DFT results

crystal, space group, theory, remark, result
Sr2ZnPBi, "P2_1/m, no. 11", PET-OMAD-S+D3(BJ) (machine-learned potential), -, shear modulus (VRH average) 19.74 GPa; VRH Young's modulus 49.66 GPa; ν_H 0.258; polycrystalline longitudinal sound velocity 3.276 km/s; v_t (polycrystal) 1.871 km/s; Debye temperature from elastic wave velocities 203.1 K
Ga2In2AsSb2P, "Pm, no. 6", PBEsol, -, "shear modulus (VRH average) 28.00 GPa; VRH Young's modulus 71.77 GPa; maximum phonon frequency at Γ (simulation cell) 306.1 cm⁻¹; energy of mixing ΔE_mix (reference states: In2Ga2AsSb3 and In2Ga2AsP3, both in space group Pm) 31.67 meV per atom; ν_H 0.281; Vickers hardness H_V from an empirical formula 4.229 GPa"
BaAlGaO4, P1, PBEsol, -, shear modulus (VRH average) 36.61 GPa; VRH Young's modulus 95.02 GPa; maximum phonon frequency at Γ (simulation cell) 852.9 cm⁻¹; ν_H 0.298; polycrystalline longitudinal sound velocity 5.231 km/s; v_t (polycrystal) 2.807 km/s
cadmium metaarsenate, "P-31m, no. 162", PBEsol, -, shear modulus (VRH average) 62.38 GPa; VRH Young's modulus 163.3 GPa; elastic tensor component C11 319.8 GPa; elastic tensor component C12 142.4 GPa; elastic tensor component C13 74.18 GPa
Ga5PBi3Sb, "Imm2, no. 44", PET-OMat-S (machine-learned potential), -, shear modulus (VRH average) 23.62 GPa; VRH Young's modulus 59.47 GPa; ν_H 0.259; polycrystalline longitudinal sound velocity 3.416 km/s; v_t (polycrystal) 1.949 km/s; Debye temperature from elastic wave velocities 207.2 K
magnesium sulfide (Mg6S5), "C2/m, no. 12", PET-MAD-S 1.6+D3(BJ) (machine-learned potential), -, shear modulus (VRH average) 48.65 GPa; VRH Young's modulus 119.9 GPa; ν_H 0.232; polycrystalline longitudinal sound velocity 7.401 km/s; v_t (polycrystal) 4.372 km/s; Debye temperature from elastic wave velocities 548.7 K
CsVP2, Fd-3m, PET-OMAD-S (machine-learned potential), -, shear modulus (VRH average) 3.94 GPa; VRH Young's modulus 11.50 GPa; elastic tensor component C11 48.83 GPa; elastic tensor component C12 42.92 GPa; elastic tensor component C44 4.78 GPa; ν_H 0.457
Cu2HgIn2Se4S, Cm, PBEsol, -, "shear modulus (VRH average) 21.06 GPa; VRH Young's modulus 56.75 GPa; maximum phonon frequency at Γ (simulation cell) 291.9 cm⁻¹; energy of mixing ΔE_mix (reference states: Cu2HgIn2S5 and Cu2HgIn2Se5, both in space group Cm) -0.641 meV per atom; ν_H 0.347; polycrystalline longitudinal sound velocity 3.808 km/s"
Hg2Cd2SeTe3, "Pmm2, no. 25", PBEsol, -, shear modulus (VRH average) 13.91 GPa; VRH Young's modulus 37.71 GPa; ν_H 0.356; polycrystalline longitudinal sound velocity 3.004 km/s; v_t (polycrystal) 1.421 km/s; Debye temperature from elastic wave velocities 148.7 K
Mo-Ru compound MoRu7, "Fmm2, no. 42", PET-MAD-S 1.6 (machine-learned potential), -, shear modulus (VRH average) 129.2 GPa; VRH Young's modulus 330.4 GPa; ν_H 0.279; polycrystalline longitudinal sound velocity 5.895 km/s; v_t (polycrystal) 3.265 km/s; Debye temperature from elastic wave velocities 451.9 K
lanthanum zirconium tantalum germanide (La2ZrTaGe2), "Immm, no. 71", PET-OMat-S (machine-learned potential), -, shear modulus (VRH average) 21.41 GPa; VRH Young's modulus 57.16 GPa; ν_H 0.335; polycrystalline longitudinal sound velocity 3.329 km/s; v_t (polycrystal) 1.657 km/s; Debye temperature from elastic wave velocities 190.1 K
In2LiAsS2, "I-4m2, no. 119", PET-OMat-S (machine-learned potential), -, shear modulus (VRH average) 19.84 GPa; VRH Young's modulus 50.85 GPa; elastic tensor component C11 81.19 GPa; elastic tensor component C12 16.91 GPa; elastic tensor component C13 29.05 GPa; elastic tensor component C33 44.96 GPa
CaAgSCl, R-3m, PET-OMat-S+D3(BJ) (machine-learned potential), -, shear modulus (VRH average) 16.11 GPa; VRH Young's modulus 41.57 GPa; elastic tensor component C11 73.76 GPa; elastic tensor component C12 34.41 GPa; elastic tensor component C13 21.98 GPa; elastic tensor component C33 30.55 GPa
barium hafnium lead oxide (Ba4Hf3PbO12), "P4/mmm, no. 123", PBEsol, -, shear modulus (VRH average) 94.92 GPa; VRH Young's modulus 236.8 GPa; ν_H 0.248; polycrystalline longitudinal sound velocity 5.801 km/s; v_t (polycrystal) 3.360 km/s
La2CaGeN, "P4/mmm, no. 123", PET-MAD-S 1.6 (machine-learned potential), -, shear modulus (VRH average) 43.34 GPa; VRH Young's modulus 108.8 GPa; elastic tensor component C11 144.9 GPa; elastic tensor component C12 39.82 GPa; elastic tensor component C13 42.80 GPa; elastic tensor component C33 129.0 GPa
Mo3As2P, "R32, no. 155", PET-OMAD-S (machine-learned potential), -, "shear modulus (VRH average) 95.21 GPa; VRH Young's modulus 245.7 GPa; maximum phonon frequency at Γ (simulation cell) 352.1 cm⁻¹; energy of mixing ΔE_mix (reference states: MoP and MoAs, both in space group P-6m2) 15.04 meV per atom; ν_H 0.290; polycrystalline longitudinal sound velocity 6.145 km/s"
Ta-W-Mo compound Ta2W3Mo2, "R-3m, no. 166", EAM (force field), -, shear modulus (VRH average) 116.6 GPa; VRH Young's modulus 303.8 GPa; elastic tensor component C11 416.6 GPa; elastic tensor component C12 181.5 GPa; elastic tensor component C13 173.5 GPa; elastic tensor component C33 419.9 GPa
CsSbO2, C2/c, r2SCAN, -, shear modulus (VRH average) 12.83 GPa; VRH Young's modulus 32.89 GPa; ν_H 0.282; polycrystalline longitudinal sound velocity 2.923 km/s; v_t (polycrystal) 1.611 km/s
Hg6S3Se2Te, "P3m1, no. 156", Stillinger-Weber (force field), -, shear modulus (VRH average) 18.97 GPa; VRH Young's modulus 51.17 GPa; elastic tensor component C11 80.85 GPa; elastic tensor component C12 44.53 GPa; elastic tensor component C13 41.62 GPa; elastic tensor component C33 89.81 GPa
strontium tungsten sulfide (SrWS4), "I4_1/a, no. 88", PET-OMat-S (machine-learned potential), -, shear modulus (VRH average) 9.97 GPa; VRH Young's modulus 27.01 GPa; elastic tensor component C11 51.21 GPa; elastic tensor component C12 25.81 GPa; elastic tensor component C13 23.15 GPa; elastic tensor component C33 36.72 GPa
rubidium sodium zinc oxide (RbNaZnO2), "C2/c, no. 15", SevenNet-0 (machine-learned potential), -, shear modulus (VRH average) 18.32 GPa; VRH Young's modulus 49.07 GPa; ν_H 0.340; polycrystalline longitudinal sound velocity 4.263 km/s; v_t (polycrystal) 2.102 km/s; Debye temperature from elastic wave velocities 276.0 K
Sn3SiGe3C3, "Cm, no. 8", MACE-MPA-0 (machine-learned potential), -, shear modulus (VRH average) 28.36 GPa; VRH Young's modulus 75.96 GPa; maximum phonon frequency at Γ (simulation cell) 517.8 cm⁻¹; ν_H 0.339; polycrystalline longitudinal sound velocity 4.425 km/s; v_t (polycrystal) 2.183 km/s
Sn4Se7S, "R3m, no. 160", rVV10, -, "shear modulus (VRH average) 14.94 GPa; VRH Young's modulus 38.54 GPa; maximum phonon frequency at Γ (simulation cell) 256.6 cm⁻¹; energy of mixing ΔE_mix (reference states: SnSe2 and SnS2, both in space group R-3m) 3.465 meV per atom; ν_H 0.290"
GaAl4As4Bi, "I-4m2, no. 119", PET-OMat-S (machine-learned potential), -, shear modulus (VRH average) 34.39 GPa; VRH Young's modulus 85.85 GPa; elastic tensor component C11 107.1 GPa; elastic tensor component C12 22.29 GPa; elastic tensor component C13 41.04 GPa; elastic tensor component C33 88.83 GPa
Zn3Be3Te4Se2, "P1, no. 1", MACE-MPA-0 (machine-learned potential), -, "shear modulus (VRH average) 29.42 GPa; VRH Young's modulus 75.60 GPa; maximum phonon frequency at Γ (simulation cell) 480.9 cm⁻¹; energy of mixing ΔE_mix (reference states: BeZnTe2 and BeZnSe2, both in space group R3m) 17.86 meV per atom; ν_H 0.285; polycrystalline longitudinal sound velocity 4.378 km/s"
Ba-Pt-In compound BaPtIn5, "P4/mmm, no. 123", MACE-MPA-0 (machine-learned potential), -, shear modulus (VRH average) 28.74 GPa; VRH Young's modulus 72.06 GPa; elastic tensor component C11 93.98 GPa; elastic tensor component C12 29.25 GPa; elastic tensor component C13 30.49 GPa; elastic tensor component C33 72.73 GPa
lithium zinc nitride, "F-43m, no. 216", PBEsol, -, shear modulus (VRH average) 93.59 GPa; VRH Young's modulus 225.7 GPa; elastic tensor component C11 293.3 GPa; elastic tensor component C12 44.96 GPa; elastic tensor component C44 77.37 GPa
LaSrAsS, "R3m, no. 160", MACE-MPA-0 (machine-learned potential), -, shear modulus (VRH average) 33.86 GPa; VRH Young's modulus 83.88 GPa; elastic tensor component C11 97.43 GPa; elastic tensor component C12 29.40 GPa; elastic tensor component C13 36.07 GPa; elastic tensor component C33 83.84 GPa
Sc-Pb compound Sc3Pb, "P6_3/mmc, no. 194", HSE06, -, shear modulus (VRH average) 34.14 GPa; VRH Young's modulus 87.59 GPa; elastic tensor component C11 99.42 GPa; elastic tensor component C12 52.64 GPa; elastic tensor component C13 46.60 GPa; elastic tensor component C33 115.4 GPa
magnesium mercury selenide (MgHg2Se3), "Cmc2_1, no. 36", PBEsol, -, shear modulus (VRH average) 13.74 GPa; VRH Young's modulus 37.71 GPa; ν_H 0.372; polycrystalline longitudinal sound velocity 3.205 km/s; v_t (polycrystal) 1.446 km/s
W2TiC2Si, Cm, SevenNet-l3i5 (machine-learned potential), doubtful: it relaxed to a cell whose proportions differ from the given one's by over 8%, shear modulus (VRH average) 70.91 GPa; VRH Young's modulus 192.6 GPa; ν_H 0.358; polycrystalline longitudinal sound velocity 5.446 km/s; v_t (polycrystal) 2.559 km/s; Debye temperature from elastic wave velocities 375.1 K
Ba-Mg-Ag-In compound BaMgAg2In2, "P-3m1, no. 164", PET-MAD-S 1.6 (machine-learned potential), -, shear modulus (VRH average) 16.81 GPa; VRH Young's modulus 44.98 GPa; elastic tensor component C11 85.78 GPa; elastic tensor component C12 42.34 GPa; elastic tensor component C13 25.48 GPa; elastic tensor component C33 66.57 GPa